Simulation summary

•O=Hf2 center near the interface of a-HfO₂ with single-layer MoS₂, d_int = 1.5 Å (in a-HfO₂, from interface #2) / TASK (remark: one site in one model; shallow levels aren't counted) / energetically favoured charge state with the Fermi level at the valence-band maximum of single-layer MoS₂ 1 e / energetically favored charge state for a Fermi energy at the bottom of the conduction band of single-layer MoS₂ -1 e